Calculated properties

| crystal | space group | case | theory | directionally averaged lattice thermal conductivity κL at room temperature [W m⁻¹ K⁻¹] | lattice contribution to the thermal conductivity normal to the c axis at room temperature [W m⁻¹ K⁻¹] | phonon thermal conductivity along the c-axis at room temperature [W m⁻¹ K⁻¹] | average κL at room temperature (isotopically pure) [W m⁻¹ K⁻¹] |
|---|---|---|---|---|---|---|---|
| ordered Sc0.5Al0.5N | P3m1 | [11-20] axis strained uniaxially by -2.25% | PET-MAD-S 1.6 (machine-learned potential) | 67.01 | 74.49 | 52.05 | 67.04 |